DFT results

Q: What does r²SCAN+rVV10 give for La$_{4}$Zn$_{3}$Sb$_{8}$ (I$\bar{4}$2m)?
A: The ħω_p is 4.17 eV, the root-mean-square Fermi velocity is 9.36 ×10⁵ m/s, the ρ$_{0}$ × λ is 28.2 ×10⁻¹⁶ Ω m², the min. plasma freq. is 1.46 eV, the maximum Drude plasma frequency is 5.00 eV and the ρλ product along the best axis is 20.0 ×10⁻¹⁶ Ω m².

Q: What does r²SCAN+rVV10 give for C$_{14}$H$_{8}$N$_{6}$Ni$_{2}$ (C2/c)?
A: The ΔH$_{f}$ is 0.08 eV per atom.

Q: What does r2SCAN give for Sc$_{4}$Rh$_{3}$Au (P4/mmm)?
A: The average Bader volume per Sc atom is 10.4 Å^3, the average Bader volume per Rh atom is 23.6 Å^3 and the average Bader volume per Au atom is 26.0 Å^3.

Task: estimate the r2SCAN result for Sc$_{6}$Ag$_{5}$Zn (Immm).
Answer: width of the hyperbolic frequency range 0.00 eV and average interband ε₂ between 800 and 2500 nm 16

Q: What does r2SCAN give for La$_{2}$Ag$_{3}$GaAl$_{4}$ (P$\bar{4}$m2)?
A: The imaginary dielectric function ε$_{2}$ (interband only) at 3 eV is 11 and the imaginary dielectric function ε$_{2}$ (interband only) at 5 eV is 7.4.

Q: What does r²SCAN+U+rVV10 give for CsMgCrCl6 (P312)?
A: The density-of-states mass of conduction electrons is 10 m_0, the effective density of states in the conduction band at room temperature is 8.5e+20 cm⁻³, the CB1–CB2 separation within the CBM spin channel is 0.01 eV, the energy offset to the CBM of the other spin channel is 1.29 eV, the effective mass (holes) is 10 m_0 and the density of states effective mass of holes is 6.4 m_0.

Task: estimate the r²SCAN+rVV10 result for La$_{6}$NSe$_{3}$S$_{2}$ (C2/m).
Answer: electronic DOS at the Fermi energy 0.41 per eV per atom

Task: estimate the r2SCAN result for LiAg$_{5}$Cl$_{8}$ (I$\bar{4}$).
Answer: imaginary dielectric function ε$_{2}$ (interband only) at 0.5 eV 7.9, imaginary dielectric function ε$_{2}$ (interband only) at 0.75 eV 5.5, imaginary dielectric function ε$_{2}$ (interband only) at 1 eV 4.2, imaginary dielectric function ε$_{2}$ (interband only) at 1.25 eV 2.4, imaginary dielectric function ε$_{2}$ (interband only) at 1.5 eV 1.6 and imaginary dielectric function ε$_{2}$ (interband only) at 2 eV 1.0